DFT results

At the PBEsol+D3(BJ) level, Cd substituting for In (site 1 of 5) in In5GaP6 [Pm] (1 in 10) (remark: doubtful: it includes the strain energy of another functional's geometry) shows a substitution energy of 0.98 eV. According to GGA-PBE, S<sub>N</sub> (site 3 of 4) in alpha-Si<sub>3</sub>N<sub>4</sub> [P31c] (1/16 substitution) has a substitution energy of 4.87 eV. At the revTPSS level, Y<sub>Zr</sub> in tetragonal ZrO<sub>2</sub> (1/8 substitution) (remark: doubtful: it includes the strain energy of another functional's geometry) shows a substitution energy of 2.16 eV. At the r²SCAN level, O substituting for N in Li5NCl2 [R-3m] (1 in 4) shows a substitution energy of -1.83 eV. According to PET-OMat-S (machine-learned potential), In<sub>Mg</sub> in FeMgB<sub>4</sub> [P6/mmm] (1/4 substitution) has a substitution energy of 2.50 eV. At the GGA-PBE level, Eu<sub>Ba</sub> in Cu<sub>3</sub>YBa<sub>2</sub>O<sub>8</sub> [P4/mmm] (1/4 substitution) shows a substitution energy of -1.44 eV. According to r²SCAN, B substituting for C (next to 4 Si) in HfSi4C5 [I-4] (1 in 20) has a substitution energy of 2.04 eV. According to GGA-PBE, Ga substituting for Zn in Li4H3ZnN3 [Imm2] (1 in 4) (remark: doubtful) has a substitution energy of 0.95 eV. According to r2SCAN+SOC, Sn<sub>Nb</sub> (14-fold site) in Mo<sub>4</sub>Nb<sub>2</sub>Ti [Cm] (1/8 substitution) (remark: doubtful: it includes the strain energy of another functional's geometry) has a substitution energy of -0.26 eV. According to AM05, W substituting for Cr in CrB [Cmcm] (1 in 12) (remark: doubtful: it includes the strain energy of another functional's geometry) has a substitution energy of 0.47 eV. According to PET-OMat-S (machine-learned potential), Al<sub>Ni</sub> (site 2 of 2) in Ni<sub>2</sub>CoRuSi<sub>8</sub> [P2/m] (1/4 substitution) has a substitution energy of 2.47 eV. According to LDA, Zn<sub>Al</sub> (site 3 of 3) in Al<sub>3</sub>GaN<sub>4</sub> [Pm] (1/12 substitution) (remark: doubtful: it includes the strain energy of another functional's geometry) has a substitution energy of 4.68 eV. At the MACE-MPA-0 (machine-learned potential) level, In<sub>Si</sub> in ZrSiC<sub>2</sub> [R3m] (1/7 substitution) shows a substitution energy of 0.34 eV. According to r²SCAN, Si substituting for Al in alpha-AlF3 [R-3c] (1 in 8) has a substitution energy of 6.81 eV. At the MACE-MPA-0+D3(BJ) (machine-learned potential) level, Sb substituting for Se in trigonal Se [P3221] (1 in 27) (remark: doubtful: it relaxed to a cell whose proportions differ from the given one's by over 8%) shows a substitution energy of -0.43 eV. At the PBE+D3(BJ) level, Ga<sub>Sn</sub> in SnTiS<sub>2</sub>Se<sub>2</sub> [P3m1] (1/4 substitution) shows a substitution energy of 0.27 eV. At the r2SCAN+D3(BJ) level, As<sub>Se</sub> in SnZrS<sub>2</sub>Se<sub>2</sub> [P2/m] (1/8 substitution) shows a substitution energy of 1.82 eV. According to GGA-PBE, Zn<sub>In</sub> in InAgAu<sub>3</sub> [P3m1] (1/6 substitution) (remark: doubtful) has a substitution energy of 0.32 eV. At the PBE+D3(BJ) level, Cl<sub>O</sub> (site 2 of 3) in thortveitite-type Cd<sub>2</sub>As<sub>2</sub>O<sub>7</sub> (1/21 substitution) (remark: doubtful: it includes the strain energy of another functional's geometry) shows a substitution energy of 1.69 eV. According to SevenNet-0+D3(BJ) (machine-learned potential), Zn<sub>Al</sub> in Al<sub>4</sub>As<sub>3</sub>P [P-43m] (1/16 substitution) has a substitution energy of 0.56 eV. According to GGA-PBEsol, In<sub>Zn</sub> in Al<sub>3</sub>Zn<sub>2</sub> [C2/m] (1/14 substitution) has a substitution energy of 0.57 eV. At the GGA-PBE level, V substituting for Zr in HfZrTiN3 [P3m1] (1 in 4) (remark: doubtful: it includes the strain energy of another functional's geometry) shows a substitution energy of 1.68 eV. According to PET-OMat-S (machine-learned potential), In<sub>Si</sub> in HfMg<sub>2</sub>SiAs<sub>4</sub> [I-4] (1/4 substitution) has a substitution energy of 0.15 eV. At the r²SCAN level, P substituting for N in TaN [P63/mmc] (1 in 18) shows a substitution energy of 4.18 eV.